DFT results

When tetragonal LaAgOSe [P4/nmm] (ε_[001] = -2%, uniaxial) is calculated with DFT-PBEsol, the theoretical smallest direct gap is 1.200 eV.

When trigonal ordered PbHg2S0.5Te2.5 [P3m1] (using the Cd2Hg4STe5 cell parameters) is calculated with DFT-PBEsol, the lowest optical phonon at the zone centre (negative if imaginary) is -28.15 cm⁻¹.

When calcium metagermanate perovskite [Pnma] (ε_[001] = +1%, uniaxial) is calculated with DFT-PBEsol, the energy relative to the unstrained cell is 0.800 meV/atom and the uniaxial stress, positive in tension is 2.481 GPa.

We ran DFT-r2SCAN on LaRu [P63/mmc] and found that its mean Fermi velocity is 6.292 10⁵ m/s, its Drude plasma energy (mean over directions) is 5.047 eV, its Drude plasma energy (in the basal plane) is 3.154 eV, its Drude plasma energy (along c) is 7.517 eV, its resistivity times mean free path, ρλ (mean over directions) is 15.53 10⁻¹⁶ Ω m² and its resistivity times mean free path, ρλ (in the basal plane) is 30.59 10⁻¹⁶ Ω m².